Crystal & Space group & Case & Functional & Remark & Result & expt. \\
\hline
LuF$_{3}$ & Pm$\bar{3}$m, #221 & started as R-3c & HSE06+BSE & doubtful & E$_{b}$ (lowest direct exciton) 4.141 eV; lowest bright exciton energy 5.107 eV; refractive index at 589 nm including excitonic effects 1.504 & LuF3 (Pnma): refractive index 1.525 (at 589 nm) \\
Al$_{2}$ZrO$_{5}$ & Cmcm, #63 & - & HSE06+BSE & - & E$_{b}$ (lowest direct exciton) 1.121 eV; lowest bright exciton energy 5.567 eV; refractive index at 589 nm including excitonic effects 1.946 & - \\
CsAcTeSe & R3m, #160 & - & HSE06+BSE & - & E$_{b}$ (lowest direct exciton) 0.447 eV; lowest bright exciton energy 2.595 eV & - \\
Ba$_{3}$Sb$_{2}$O$_{8}$ & R$\bar{3}$m, #166 & +2.4% biaxial strain in the (0001) plane & HSE06+BSE & - & E$_{b}$ (lowest direct exciton) 0.737 eV; lowest bright exciton energy 4.099 eV; refractive index at 589 nm including excitonic effects 1.955 & - \\